First-principles data

Q: What does DFT-HSE06 give for Ni3CoTa4Si4 in Pmm2, No. 25?
A: The volume per atom is 14.9 Å3/atom.